Calculated properties

HfNi2ZnAl4 [I4/mmm]
functional: HSE06
electronic density of states near the Fermi level (within about 0.4 eV): 0.290 states/eV per atom

In3Al2GaN5As [Cm]
functional: PBEsol
electronic density of states near the Fermi level (within about 0.4 eV): 0.091 states/eV per atom
enthalpy of mixing ΔH_mix from the Cm end members In3Ga3N5As and In3Al3N5As: -10.44 meV atom⁻¹

Ti3Cu [P4/mmm]
functional: PBEsol
electronic density of states near the Fermi level (within about 0.4 eV): 0.999 states/eV per atom

ZrTi5BSb2 [Amm2]
functional: r²SCAN
electronic density of states near the Fermi level (within about 0.4 eV): 0.539 states/eV per atom
enthalpy of mixing ΔH_mix from the P-62m end members Ti6BSb2 and Zr6BSb2: -10.16 meV atom⁻¹

MgPt2Zn2Ga2 [R-3m], Al substituting for Pt, 1 in 8
functional: r²SCAN
electronic density of states near the Fermi level (within about 0.4 eV): 0.274 states/eV per atom

YRh4NiGa2 [P4/mmm], neutral Ga vacancy (8-fold site), 32-atom cell
functional: PBEsol
electronic density of states near the Fermi level (within about 0.4 eV): 0.805 states/eV per atom
spin polarisation of the electronic states near the Fermi level: -21.49 %
total spin moment per cell: 6.355 μ_B
highest spin magnetic moment among all atomic sites: 0.734 μ_B

Mg3La3AuIn2 [P31m]
functional: optB86b-vdW
electronic density of states near the Fermi level (within about 0.4 eV): 0.870 states/eV per atom

TbAl2 [Fd-3m]
functional: HSE12s
electronic density of states near the Fermi level (within about 0.4 eV): 1.135 states/eV per atom
spin polarisation of the electronic states near the Fermi level: -74.86 %
highest spin magnetic moment among all atomic sites: 7.220 μ_B

Mg2AuAg [Fm-3m]
functional: vdW-DF-cx
electronic density of states near the Fermi level (within about 0.4 eV): 0.271 states/eV per atom

delta-Pd2Al3 [P-3m1], Ge-on-Pd substitution, doped with 8.33% germanium
functional: MS1
electronic density of states near the Fermi level (within about 0.4 eV): 0.206 states/eV per atom

Ba8Ir4Al3Ga [R3m]
functional: HSE12s
electronic density of states near the Fermi level (within about 0.4 eV): 0.822 states/eV per atom
enthalpy of mixing ΔH_mix from the R3m end members Ba2IrAl and Ba2IrGa: -0.282 meV atom⁻¹

MgLaSn [P-62m], Zr-on-La substitution, substitution level 1/9
functional: HSE06
electronic density of states near the Fermi level (within about 0.4 eV): 0.642 states/eV per atom